{"formula": "In2TeS2", "sg": "I4_1md", "case": "pair of In_Te and Te_In antisite defects, charge: 0", "xc": "r2SCAN+rVV10", "remark": "ends as another defect, in which an exchanged atom lies far from the site that it was given", "total energy change on exchanging the positions of two nearby atoms [eV]": 4.00}
{"formula": "Ba2Ni2Ga", "sg": "R-3m", "xc": "r2SCAN+rVV10", "layer exfoliation energy [meV Å⁻²]": 42.0, "energy of exfoliation [meV atom⁻¹]": 128, "Fermi-level DOS of the isolated layer [per eV per atom]": 0.53, "single-layer work function Φ [eV]": 2.80, "net moment μ_net of the free-standing layer [μB per formula unit]": 0.37}
{"formula": "Na2BeB2O5", "sg": "C2/c", "case": "beryllium on the boron site", "xc": "r2SCAN with HSE06 band edges", "remark": "further charges may be stable", "zero-phonon line for electron capture in charge state 0 [eV]": 3.89, "lattice relaxation energy for electron capture by the 0 charge state [eV]": 1.66, "average phonon energy ⟨ħω⟩ for electron trapping at a defect of charge 0 [meV]": 86, "Huang–Rhys factor S (lower bound, electron capture, q = 0)": 19.4, "classical NMP barrier (e⁻ capture, initial charge state 0) [eV]": 0.75, "luminescence band maximum for radiative capture of an electron by the defect with charge 0 [eV]": 2.23}
{"formula": "bismuth selenite(1 0 -1) surface", "sg": "P2_1/c", "case": "O-terminated, with O and 2 Se beneath", "xc": "DFT-r2SCAN", "vertical relaxation of surface oxygen (negative towards the centre of the slab) [Å]": 0.00}
{"formula": "Zn3WN4", "sg": "Pmn21", "case": "N on W's site", "xc": "r2SCAN with HSE06 band edges", "number of unpaired electrons in the +3 charge state": 0.00, "number of unpaired electrons in the +2 charge state": 1, "number of unpaired electrons in the -1 charge state": 0.00}
{"formula": "Ba2SrBN3(1 1 0) surface", "sg": "P4/mmm", "case": "Ba2SrBN3-terminated, with Ba2SrBN3 beneath, from the bulk band edges", "xc": "DFT-HSE06", "E_vac − E_CBM [eV]": 0.8}
{"formula": "La6TaO12", "sg": "R-3", "case": "(10-11) surface, ending in O over O and La", "xc": "DFT-r2SCAN", "surface formation energy [J/m2]": 0.9}
{"formula": "SbTeSe3(0 0 1) surface", "sg": "P2_1/m", "case": "Te-terminated, with Se beneath", "xc": "r2SCAN+rVV10", "work function [eV]": 5.0}
{"formula": "rock-salt BaSe", "sg": "Fm-3m", "case": "Ba vacancy, in the growth that favours it most", "xc": "r2SCAN+rVV10 with HSE06 band edges", "E_f(q = +2, E_F = E_VBM) [eV]": 1.87, "E_f(q = -1, E_F = E_VBM) [eV]": 3.39, "E_f(q = -2, E_F = E_VBM) [eV]": 4.32}
{"formula": "Sr3Al2As4", "sg": "C2/c", "case": "interstitial Al", "xc": "r2SCAN+rVV10 with HSE06 band edges", "(+3/+2) triple donor level above the valence band [eV]": 0.79, "(+3/+2) triple donor level below the conduction band [eV]": 0.99, "(+2/+1) double donor level above the valence band [eV]": 0.92, "(+2/+1) double donor level below the conduction band [eV]": 0.86, "(+1/0) donor level above the valence band [eV]": 1.21, "(+1/0) donor level below the conduction band [eV]": 0.57}
{"formula": "ZnFeSn2O6", "sg": "P1", "case": "neutral oxygen vacancy, site 1a at 0.55 0.4 0.36, O-rich", "xc": "r2SCAN+U", "formation energy E_f [eV]": 4.1}
{"formula": "IrV3O9", "sg": "C2/c", "case": "carbon-on-oxygen substitution, site 8f at 0.1 0.39 0.91", "xc": "DFT-HSE06", "(+1/0) donor level above the valence band [eV]": 0.73, "(+1/0) donor level below the conduction band [eV]": 0.94, "(0/−1) acceptor level above the valence band [eV]": 1.51, "(0/−1) acceptor level below the conduction band [eV]": 0.16}
{"formula": "K2SrCu(NO2)6", "sg": "Fmmm", "case": "(001) surface, ending in N over 2 O, from the bulk band edges", "xc": "DFT-r2SCAN", "E_vac − E_CBM [eV]": 4.4}
{"formula": "Cu2Hg0.75Mn0.25SiSe4", "sg": "Pmn2_1", "case": "substitutionally disordered alloy", "xc": "DFT-r2SCAN", "average first-neighbour Hg–Se interatomic distance [Å]": 2.69, "average first-neighbour Mn–Se interatomic distance [Å]": 2.57}
{"formula": "BaSb2F12", "sg": "P-1", "case": "interstitial H", "xc": "r2SCAN+rVV10 with HSE06 band edges", "number of unpaired electrons in the +1 charge state": 0.00, "number of unpaired electrons in the 0 charge state": 1, "number of unpaired electrons in the -1 charge state": 0.00}
{"formula": "baddeleyite-type hafnium oxide", "case": "sulfur-on-oxygen substitution complexed with a lithium interstitial", "xc": "PBE0", "remark": "S_O–Li_i(+5) may not be converged; a level of S_O–Li_i may be missing", "pairing energy (S_{O} (q = +4) + Li_{i} (q = +1) → (S_{O}–Li_{i}) (q = +5), positive means attraction) [eV]": -0.52}
{"formula": "C18H18Bi2Br6S4", "sg": "P-1", "xc": "DFT-HSE06", "calculated monolayer band gap [eV]": 2.98}
{"formula": "B-tantalum pentoxide", "case": "sulfur-on-oxygen substitution, site 8f at 0.11 0.45 0.97", "xc": "r2SCAN with HSE06 band edges", "remark": "further charges may be stable", "300 K emission peak width (FWHM) for capture of a CBM electron by the +1 charge state [eV]": 0.62}
{"formula": "NaZnP", "sg": "P4/nmm", "case": "O on P's site, in the growth that favours it most", "xc": "r2SCAN with HSE06 band edges", "remark": "further charges may be stable", "formation energy with the Fermi level at midgap [eV]": 2.21}
{"formula": "Cs3NaPb4", "sg": "Cmcm", "case": "(010) surface, ending in Cs over 2 Pb, from the bulk band edges", "xc": "DFT-r2SCAN", "IP [eV]": 2.3}
{"formula": "BeSiAsP", "sg": "I212121", "case": "P vacancy", "xc": "r2SCAN with HSE06 band edges", "(+1/0) donor level above the valence band [eV]": 0.86, "(+1/0) donor level below the conduction band [eV]": 0.67, "(0/−1) acceptor level above the valence band [eV]": 1.44, "(0/−1) acceptor level below the conduction band [eV]": 0.09}
{"formula": "Zn2TaN3", "sg": "Cmc21", "case": "Zn vacancy", "xc": "r2SCAN with HSE06 band edges", "(−1/−2) double acceptor level above the valence band [eV]": 1.09, "(−1/−2) double acceptor level below the conduction band [eV]": 2.40}
{"formula": "wurtzite indium antimonide", "case": "oxygen-on-antimony substitution", "xc": "r2SCAN+rVV10 with HSE06 band edges", "remark": "further charges may be stable", "number of unpaired electrons in the 0 charge state": 1, "number of unpaired electrons in the -1 charge state": 0.00}
{"formula": "CsDyZnSe3(0 1 0) surface", "sg": "Cmcm", "case": "Cs-terminated, with 2 Se beneath", "xc": "r2SCAN+rVV10", "remark": "4f levels left out", "mean in-plane tensile surface stress [N/m]": -0.2}